Formula  System  Theory  Remark  Result
reaction of the HF<sub>2</sub>⁻ anion with GeHF<sub>2</sub>–SiH<sub>3</sub> (model compound for SiGe) that cleaves the Ge–Si linkage in water  associative pathway, 3 additional explicit waters, etchant concentration 1 mol/L  PBE0-D3(BJ)/SMD//B3LYP-D4  this method missed its lab check; the change with temperature is unreliable; B3LYP-D4 and ωB97M-V disagree, so the saddle may be misplaced; ωB97M-V's barriers for Ge and SiGe are far above those from measured etch rates  log10 k (Eyring, per bond, k in s⁻¹, 80 °C, 1 M etchant) -11.0
Sc-N bond breaking by HF(aq) plus H<sub>3</sub>O⁺(aq) in ScN modeled as a Sc(OH)<sub>2</sub>(H<sub>2</sub>O)-NHSc(OH)<sub>2</sub>(H<sub>2</sub>O) cluster  microsolvated by 3 additional H2O, c(preassociated etchant) = 1 mol/L, entering ligand first adds to the metal center  ωB97M-V/C-PCM//B3LYP-D4  this method missed its lab check; the change with temperature is unreliable; rough, as its top isn't a saddle; the metal has fewer neighbors than in many solids, so may react far more easily than its film; the metal may hold too few waters; ωB97M-V's barriers on metals are below measured ones; forms with a further bridge, which can be much lower, were left out  base-10 logarithm of the per-bond Eyring rate in s⁻¹ at 80 °C and a pre-associated etchant concentration of 1 mol L⁻¹ 1.0
aqueous cleavage of the Ga-O bond of Ga(OH)2(H2O)-OZn(OH)(H2O)2 (a cluster model of an oxide of In, Ga, Zn or Sn, such as IGZO or ITO) by H2O2 (keeping its O-O bond)  3 additional explicit waters, etchant concentration 1 mol/L, via initial coordination of the entering group to the metal  LC-ωPBE-D3(BJ)/SMD//B3LYP-D4  this method missed its lab check; the change with temperature is unreliable; the metal has fewer neighbors than in many solids, so may react far more easily than its film; the metal may hold too few waters; ωB97M-V's barriers on metals are below measured ones; forms with a further bridge, which can be much lower, were left out  log10 k (Eyring, per bond, k in s⁻¹, 80 °C, 1 M etchant) 4.0
breaking of the Ga-O bond by aqueous F⁻ in gallium silicate modeled as the cluster Ga(OH)<sub>2</sub>(H<sub>2</sub>O)-OSi(OH)<sub>3</sub>  3 additional explicit waters, etchant concentration 1 mol/L, via initial coordination of the entering group to the metal  LC-ωPBE-D3(BJ)/SMD//B3LYP-D4  this method missed its lab check; the change with temperature is unreliable; the metal has fewer neighbors than in many solids, so may react far more easily than its film; the metal may hold too few waters; ωB97M-V's barriers on metals are below measured ones; forms with a further bridge, which can be much lower, were left out  log10 k (Eyring, per bond, k in s⁻¹, 80 °C, 1 M etchant) 4.4
H<sub>2</sub>O<sub>2</sub>-mediated oxidation of the Ge–Ge bond of GeH(SiH<sub>3</sub>)<sub>2</sub>-GeH<sub>3</sub> (a molecular model of SiGe) in water  microsolvated by 3 additional waters, 1 mol/L etchant, concerted oxidation  LC-ωPBE-D3(BJ)/SMD//B3LYP-D4  this method missed its lab check; the change with temperature is unreliable; B3LYP-D4 and ωB97M-V disagree, so the saddle may be misplaced; ωB97M-V's barriers for Ge and SiGe are far above those from measured etch rates  log10 k (Eyring, per bond, k in s⁻¹, 80 °C, 1 M etchant) -20.6
breaking of the Si–O bond in the SiO<sub>2</sub> model compound Si(OH)<sub>2</sub>F-OSi(OH)<sub>3</sub> by HF combined with ethanoic acid under aqueous conditions  3 additional explicit water molecules, 1 M preassociated etchant, associative pathway  PBE0-D3(BJ)/SMD//B3LYP-D4  this method missed its lab check; the change with temperature is unreliable  base-10 logarithm of the per-bond Eyring rate in s⁻¹ at 80 °C and a pre-associated etchant concentration of 1 mol L⁻¹ 5.4
Ge-O bond breaking by HF(aq) plus H<sub>3</sub>O⁺(aq) in GeO<sub>2</sub> modeled as a Ge(OH)<sub>3</sub>-OGeH<sub>3</sub> cluster  3 additional explicit water molecules, 1 M preassociated etchant, associative pathway  PBE0-D3(BJ)/SMD//B3LYP-D4  this method missed its lab check; the change with temperature is unreliable  base-10 logarithm of the per-bond Eyring rate in s⁻¹ at 80 °C and a pre-associated etchant concentration of 1 mol L⁻¹ 5.3
HCl-mediated Hf–O bond scission in the HfO<sub>2</sub> model cluster Hf(OH)<sub>2</sub>F-OHf(OH)<sub>3</sub> in water  microsolvated by 3 additional H2O, c(preassociated etchant) = 1 mol/L, entering ligand first adds to the metal center  LC-ωPBE-D3(BJ)/SMD//B3LYP-D4  this method missed its lab check; the change with temperature is unreliable; the metal has fewer neighbors than in many solids, so may react far more easily than its film; the metal may hold too few waters; ωB97M-V's barriers on metals are below measured ones; forms with a further bridge, which can be much lower, were left out  base-10 logarithm of the per-bond Eyring rate in s⁻¹ at 80 °C and a pre-associated etchant concentration of 1 mol L⁻¹ 4.5